DFT results

[PET-OMat-S (machine-learned potential)] Y6In2N (Fm-3m), Tl_In, sublattice concentration 1/8: substitution energy = 0.29 eV
[r²SCAN+SOC] Sc3Pt3CuGe2 (P31m), Y_Sc, sublattice concentration 1/9 (remark: doubtful: it includes the strain energy of another functional's geometry): substitution energy = 0.04 eV
[DFT (PBEsol)] HfTiP (P31m), Sc_Hf, sublattice concentration 1/9: substitution energy = -0.17 eV
[DFT-LDA] NbCoGe (F-43m), Zr substituting for Nb, 1 in 8 (remark: doubtful: it includes the strain energy of another functional's geometry): substitution energy = 0.00 eV